First-principles data

With r2SCAN, we obtain for Pt$_3$Bi$_2$Se$_2$ (I2$_1$3) a magnetization M of 0.0 μ_B/atom. Calculations on V3NiH8 (Pm-3m) with r2SCAN yield a density ρ of 4.76 g/cm^3, a decomposition energy (negative if stable) of 34 meV atom⁻¹, a cohesive energy E$_c$ of 3.29 eV/atom and a D(E$_F$) of 0.23 per eV per atom. With PBEsol, harmonic, we obtain for TiH (Fm$\bar{3}$m) a PBEsol frequency of the lowest zone-center optical mode (imaginary given as negative) of 932 cm⁻¹, a highest Γ-point phonon frequency without LO-TO splitting (PBEsol) of 932 cm⁻¹, a minimum phonon wavenumber over wave vectors that double the unit cell (DFT-PBEsol, negative when imaginary) of 158 cm⁻¹, a most negative phonon frequency (PBEsol, 0 if no imaginary modes) of -45 cm⁻¹ and a highest phonon frequency calculated with PBEsol of 962 cm⁻¹. With r2SCAN, we obtain for MgMn2MoO6 (R3) a largest atom-resolved magnetic moment of 3.96 Bohr magnetons, a net magnetization of 0.00 T and an E(lowest non-FM order) − E(FM) of -39 meV per magnetic atom.